DFT results

According to DFT (PBEsol), tetragonal SnZn2La3 [P4/mmm, No. 123] has a basal-plane resistivity scaling figure of merit (ρ0λ) of 15.13 10⁻¹⁶ Ω m², a ρλ along the c-axis of 17.48 10⁻¹⁶ Ω m², a Poisson's ratio νH in the Hill approximation of 0.316, a longitudinal sound speed in the polycrystalline material of 3.464 km s⁻¹, a shear sound speed (polycrystalline) of 1.796 km s⁻¹ and a Debye characteristic temperature from elastic data of 200.8 K.